* gas-phase dissociation VO(OMe)2 → VO(OMe) + OCH3: PBE0-D3(BJ)//ωB97X-D3(BJ) (remark: not checked against measurements) D_0 4.11 eV
* lone Re atom on free-standing graphene with a divacancy edge-decorated by one H per rim atom (4 rim atoms): RPBE on r2SCAN+rVV10 geometries (remark: the same calculation in r2SCAN+rVV10 missed its lab check; a second code binds it more weakly; a lower state that displaces an atom of the sheet isn't counted) E_b at the lowest-energy site, relative to the free atom (positive = bound) 2.08 eV
* carbon adatom layer on the NiSi(111) surface exposing both nickel and silicon, cell cross-section 1.16 nm^2: r2SCAN+rVV10//rev-vdW-DF2 (remark: not checked against measurements) ΔE_f per adsorbate at 0.9 nm^-2 vs. CH4(g) and H2(g), mean 1.93 eV, ΔE_f per adsorbate at 5.2 nm^-2 vs. CH4(g) and H2(g), mean 2.05 eV
* trisilylamine adsorbed on bare TiN(100), coverage 0.86 per nm², reacted: its N on 1 Ti, 2 of its Si on 1 N, 4 of its H on 1 Ti, rearranged, and in the adsorbate 1 Si-H bond opened and 1 Si-H bond formed: r2SCAN+rVV10 (remark: this method missed its lab check; other products may be lower) reaction energy for chemisorption from the gas, with reaction at the surface (negative = exothermic) -2.49 eV